DFT results

Q: What does RPBE give for a single Cu adatom at a B-type step on Cu(111) with Bi in every other edge site (remark: the same calculation in r2SCAN+rVV10 missed its lab check on barriers; the adatom is metastable, as it's lower once it enters or rearranges the surface; it may sink or react before it hops; the adatom is partly embedded, or the surface buckles under it; the added element's arrangement is assumed)?
A: The hopping activation energy along the base of the step is 0.271 eV.

Task: estimate the r²SCAN+rVV10 result for a single Rh atom adsorbed at the B step edge (triangular microfacet) of Ru(0001) (remark: this method missed its lab check on barriers; the slab's magnetism may be an artefact).
Answer: hopping activation energy along the base of the step 0.550 eV